First-principles data

Task: estimate the DFT (r2SCAN) result for LaZn11(411) (#141).
Answer: surface energy 1.24 J/m²

Q: What does hybrid DFT (HSE06) give for BiIn3Te3 (Cm)?
A: The calculated least direct gap is 0.31 eV.

Task: estimate the DFT (r2SCAN) result for La2URu2 (#15).
Answer: density 9.50 g/cm³, energy above competing phases 4 meV/atom, cohesive energy 5.56 eV/atom and states at Fermi level 1.00 per eV per atom

Task: estimate the r2SCAN+rVV10 result for HgZn2Se2S (Cmc21).
Answer: shear modulus 24 GPa and Young's modulus 64 GPa

Q: What does r2SCAN+rVV10 give for Lu2OsIn (#123)?
A: The formation energy is -0.52 eV per atom.

Q: What does r2SCANh give for Cu16Mo8O31S (#1)?
A: The formation energy is -1.34 eV per atom.

Task: estimate the r2SCAN+rVV10 result for chalcopyrite-type ZnSnP2.
Answer: bulk modulus 76 GPa
In experiments on ZnSnP2 (I-42d), the bulk modulus is 69.4 GPa (chalcopyrite, 298 K).

Task: estimate the DFT (r2SCAN) result for YThPd2 (#26).
Answer: shear modulus 24 GPa and Young's modulus 68 GPa

Task: estimate the r2SCAN, against HSE06's band edges result for C at an interstitial site in Hf7SiO16 (#1).
Answer: defect's donor level, below the conduction-band bottom 2.58 eV and defect's deepest level, from the nearer band edge 2.93 eV

Task: estimate the DFT (r2SCAN) result for the (213) surface of La7YAg8O16 (P-1).
Answer: surface energy 0.58 J/m²

Q: What does DFT (r2SCAN) give for the (001) surface of CaCu9Sn4 (I4/mcm)?
A: The adsorption energy of F by r2SCAN is -1.251 eV.

Task: estimate the DFT (r2SCAN) result for SrTi7Al24 (P4/mmm).
Answer: bulk modulus 102 GPa